{"formula": "tetragonal Al2Au4Mn", "sg": "I4/mmm", "xc": "r2SCAN meta-GGA", "average Bader charge of Mn [e]": 0.99, "average Bader charge of Au [e]": -1.19, "average Bader charge of Al [e]": 1.89}
{"formula": "Sr2MgAl2", "sg": "Immm", "xc": "r2SCAN meta-GGA", "Sr-4d N(EF) per eV per Sr atom": 0.62, "Al-3p N(EF) per eV per Al atom": 0.53}
{"formula": "La7Sn3", "sg": "C2/m", "xc": "r2SCAN meta-GGA", "400–700 nm absorption cross section per volume of a sphere in water in the small-particle limit [μm²/μm³]": 16, "700–1350 nm absorption cross section per volume of a sphere in water in the small-particle limit [μm²/μm³]": 5.5}
{"formula": "CuCr2WO8", "sg": "Cmmm", "xc": "r²SCAN+U", "volume magnetization μ0M [T]": 0.29, "spin polarization of the density of states at the Fermi level [%]": 100}
{"formula": "tetragonal Al3V5", "sg": "I4/mmm", "xc": "r2SCAN meta-GGA", "ε2^inter(3 eV)": 19, "ε2^inter(5 eV)": 7.8}
{"formula": "orthorhombic AgCuY2", "sg": "Amm2", "xc": "r2SCAN meta-GGA", "plasma energy [eV]": 3.68, "Fermi-surface rms average of vF [×10⁵ m/s]": 3.70, "product of electrical resistivity ρ and carrier mean free path λ [×10⁻¹⁶ Ω m²]": 14.4, "min. plasma freq. [eV]": 3.41, "largest principal plasma frequency [eV]": 3.90, "resistivity × MFP along the best axis [×10⁻¹⁶ Ω m²]": 12.5}
{"formula": "CrV3O10", "sg": "P-4m2", "xc": "r²SCAN+U+rVV10", "shortest V–O distance [angstrom]": 1.59, "shortest Cr–O distance [angstrom]": 1.67}
{"formula": "orthorhombic Au2Ag2Mg7", "sg": "Imm2", "xc": "r2SCAN meta-GGA", "ρλ product along the least favorable axis [×10⁻¹⁶ Ω m²]": 16.6}